DFT results

LaNbO4 (I41/amd); r²SCAN; shortest Nb–O distance: 1.85 angstrom; shortest La–O distance: 2.45 angstrom
RhLiP (P4/nmm, No. 129); r²SCAN; shortest Rh–P distance: 2.36 angstrom; shortest Li–P distance: 2.53 angstrom
Bi$_6$InCa$_2$ (C2/m, No. 12); r2SCAN+rVV10; shortest Bi–Bi bond length: 3.04 angstrom; shortest In–Bi distance: 3.18 angstrom; shortest Ca–Bi distance: 3.33 angstrom
PdTa$_2$ (P4/nmm, No. 129); r²SCAN; shortest Ta–Pd distance: 2.71 angstrom; shortest Ta–Ta bond length: 2.82 angstrom